First-principles data

Calculations on the NiSn$_2$(010) surface (space group Pnma, orthorhombic) (6.0 Å film) with r²SCAN+rVV10 (remark: doubtful) yield a density of states within about 0.2 eV of the Fermi energy of 0.646 states/eV per atom.
With rVV10, we obtain for a neutral missing Se atom (v$_\text{Se}$) (site 5 of 6) in InGa$_7$Te$_2$Se$_6$ (space group P1, triclinic) (32-atom cell) a calculated largest spacing between adjacent energy levels near the Fermi level of 0.245 eV and a calculated energy of the lowest unoccupied state relative to the highest occupied state of 0.245 eV.
Calculations on the Pu$_3$Ga(311) surface (space group Pm$\bar{3}$m, cubic) (8.0 Å film) with DFT-PBEsol (remark: not the ground state) yield a WF of 3.17 eV.
With DFT (r2SCAN), we obtain for a film, in (11$\bar{2}$0) orientation, of BaAg$_2$Al (about 11 Å thick (on the ordered crystal's own axes), with Cu for the outermost Ag) a WF of 3.06 eV.
Calculations on the (010) surface of Hg3STe2 (space group Imm2) (6.7 Å film) with HSEsol yield a calculated lowest direct bandgap of 1.468 eV.
With HSEsol, we obtain for La$_2$InGe (space group Amm2, orthorhombic) a density of states within about 0.2 eV of the Fermi energy of 0.797 states/eV per atom and a mean Fermi velocity ⟨v$_F$⟩ of 2.846 10⁵ m/s.
With DFT (r2SCAN), we obtain for the Pd$_3$S$_2$(10$\bar{1}$1) surface (space group R32, rhombohedral) (8.7 Å film) a density of states within about 0.2 eV of the Fermi energy of 0.444 states/eV per atom.
With hybrid DFT (HSE06), we obtain for a sheet of V2Pt3S3Se7 (remark: doubtful) an ionization potential (IP) of 5.83 eV.
Calculations on Mn2FeCo (space group I4/mmm) with MACE-MPA-0 (machine-learned potential) (remark: without LO-TO splitting) yield a highest-frequency Γ mode without LO–TO splitting of 202 1/cm.
With PET-OMAD-S (machine-learned potential), we obtain for ScTiGe (space group P4/nmm, tetragonal) an atomic volume of 18.0 A^3/atom.
Calculations on Mn$_2$FePtNi$_4$ (space group Cmmm, orthorhombic) with hybrid DFT (HSE06) yield a calculated bandgap of 0.00 eV.
With r²SCAN+rVV10, we obtain for As substituting for S (site 2 of 2) in SrCa5S6 (space group C2/m) (1 in 24) a total magnetic moment per cell of 1 Bohr magnetons and a maximum site-projected spin moment of 0.557 Bohr magnetons.
With PET-MAD-S 1.6 (machine-learned potential), we obtain for BaAuZnIn (space group R3m) an elastic stiffness coefficient c$_{44}$ of 19.11 GPa, a Poisson's ratio ν$_H$ in the Hill approximation of 0.311, a polycrystalline P-wave velocity of 3.162 km s⁻¹, a polycrystalline shear wave velocity of 1.657 km s⁻¹ and a Debye temperature from elastic wave velocities of 182.3 K.
Calculations on an Ir-for-Pd substitution (Ir$_\text{Pd}$) in MgPdNiO$_4$ (space group Imma, orthorhombic) (1 in 4) with DFT-PBEsol yield a ΔE$_{sub}$ of -0.66 eV.
Calculations on substitutional Li (Li$_\text{Fe}$) in Fe (space group Fm$\bar{3}$m, cubic) (1 in 27) with HSE12s yield a density of states within about 0.4 eV of the Fermi energy of 0.497 states/eV per atom, a spin polarisation of the electronic states near the Fermi level of -65.30 % and a maximum site-projected spin moment of 3.416 Bohr magnetons.
Calculations on the CaInClBr$_2$(110) surface (space group Cmcm, orthorhombic) (12.2 Å film) with DFT-PBEsol yield a surface formation energy of 0.26 J m-2.